DFT results

Q: What does HSE06 hybrid DFT give for K₂O₂Sr (#60)?
A: The computed band-gap energy is 3.25 eV.

Task: estimate the r2SCAN meta-GGA result for CoIn2Sn (P42/mnm).
Answer: total magnetic moment per atom 0.24 μB/atom

Q: What does r2SCAN meta-GGA give for AlCo₂Nb₂Sb (#115)?
A: The V/N is 16.5 Å³ per atom.

Task: estimate the r2SCAN meta-GGA result for C₄N₂ThZr₅ (#11).
Answer: total magnetic moment per atom 0.00 μB/atom

Task: estimate the r2SCAN+U result for F₆NiPr (#2).
Answer: G 38 GPa and Young's modulus (Y) 100 GPa

Task: estimate the r2SCAN meta-GGA result for O₆Si₂Ti(001) (#5).
Answer: surface formation energy 0.62 J m-2

Q: What does HSE06 hybrid DFT give for HgS (Pm-3n)?
A: The computed band-gap energy is 0.65 eV.
Measurements on HgS (phase not stated) find a band gap of 2.0 eV (pigment vermilion).

Task: estimate the r2SCAN meta-GGA result for a neutral O vacancy in BaInO3 (Pm-3m).
Answer: change in net magnetic moment per vacancy -2.02 μ_B